NaHoS2 (space group R-3m) was studied in r²SCAN+rVV10 (remark: 4f moments left out), where its magnetic moment equals 0.0 μB/atom.

Within HSE06, BaB2C8 (space group P21/c) is found to have a calculated band gap of 0.8 eV.

RbRhTe2 (space group P63/mmc) was studied in a thermal average over PBEsol's bands (fitted to HSE06's, with spin-orbit coupling), where its electrons' conductivity mass on HSE06's bands equals 0.313 mₑ.

a Sc3GeTe2(001) slab (space group Immm) was studied in r²SCAN+rVV10, where its surface energy equals 0.7 J/m2.

Within r²SCAN, with independent particles, Mo3O4 (space group P63/m) is found to have a film's extinction coefficient k at 193 nm of 0.65 and a film's refractive index n at 193 nm of 2.31.

Within r²SCAN+rVV10, Ba2AgP (space group Fm-3m) is found to have a bulk modulus of 39 GPa.

CuCdAuSiTe4 (space group I-4) (temperature: 300) was studied in r²SCAN+rVV10, where its lattice thermal conductivity in its best direction at 300 K by the Boltzmann equation in r2SCAN equals 0.76 W/(m K), its mean lattice thermal conductivity with one isotope of each element at 300 K by the Boltzmann equation in r2SCAN equals 0.73 W/(m K), its share of the heat-carrying phonons' scattering that is by four-phonon collisions at 300 K by the Boltzmann equation in r2SCAN equals 27.8 %, its free path beyond which half of the heat is carried at 300 K by the Boltzmann equation in r2SCAN equals 20.3 nm, its lattice thermal conductivity along a at 300 K by the Boltzmann equation in r2SCAN equals 0.76 W/(m K) and its lattice thermal conductivity along b at 300 K by the Boltzmann equation in r2SCAN equals 0.76 W/(m K).

IrAlSi6 (space group R-3) (wavelength: 193) was studied in HSE06, where its refractive index at 193 nm on HSE06's bands equals 1.47 and its birefringence at 193 nm on HSE06's bands equals 0.093.

Within r²SCAN, ordered Sr0.5Ca0.5O (space group R-3m) is found to have a formation energy of -3.1 eV/atom.

RbKPdP2 (space group Cmcm) (carriers: holes, per-atom: 0.1) was studied in r²SCAN, where its logarithmic mean energy of the phonons that couple with 0.1 holes per atom in r2SCAN equals 7.0 meV.

a GeSiBr(0001) slab (space group P63/mmc) was studied in r²SCAN+rVV10, where its ionization potential equals 5.3 eV.

Bi2MgO4 (space group P42/mbc) (gap: HSE06, wavelength: 193, period: 100, width: 30, height: 150) was studied in an index that was given by hand (remark: with an index that was given by hand), where its wire-grid extinction ratio at 193 nm equals 62.9 dB, its wire-grid transmittance at 193 nm equals 28 %, its film's refractive index n at 193 nm equals 2.21 and its film's extinction coefficient k at 193 nm equals 1.18.

Sr2CaBi2 (space group Pnma) (temperature: 300) was studied in Boltzmann equation in PET-MAD, on a structure that the potential relaxed and DFT didn't, where its mean lattice thermal conductivity at 300 K by the Boltzmann equation in a learned potential equals 0.66 W/(m K), its lattice thermal conductivity in its best direction at 300 K by the Boltzmann equation in a learned potential equals 0.90 W/(m K), its lattice thermal conductivity in its worst direction at 300 K by the Boltzmann equation in a learned potential equals 0.50 W/(m K), its ratio of the best direction's lattice thermal conductivity to the worst's at 300 K by the Boltzmann equation in a learned potential equals 1.78, its mean lattice thermal conductivity with one isotope of each element at 300 K by the Boltzmann equation in a learned potential equals 0.66 W/(m K) and its mean width of the phonons, as a share of their frequency, at 300 K by the Boltzmann equation in a learned potential equals 3.20 %.

a LaSiAs2P(201) slab (space group P21) was studied in r²SCAN, where its surface energy equals 0.6 J/m2.

LiSnMoF6 (space group P-31c) (wavelength: 193) was studied in HSE06, where its refractive index at 193 nm on HSE06's bands equals 1.97 and its birefringence at 193 nm on HSE06's bands equals 0.121.

Li4Ag2Te3 (space group P-3m1) was studied in Meep, on r²SCAN+D4 with the gap of HSE06, where its wire-grid extinction ratio at 248 nm equals 42.3 dB and its wire-grid transmittance at 248 nm equals 36 %.